α-cristobalite SiO2(101) with 4.9 single silanols per nm², band of the Hf-N stretch of N bonded to two C and Hf (mixed with the skeletal bend at N bonded to two C and Hf; the lower in wavenumber of 2 such; one mode per cell) at the reacting site after the step O-H* + HfCp(NMe2)3 → O-Hf(C5H5)(NMe2)2* + HNMe2, 1.6 nm² cell / PBEsol (remark: not checked against measurements; the product may have lower forms; rough, from few k-points) / absolute IR intensity A per cell (E ∥ surface, both directions summed): 12 km/mol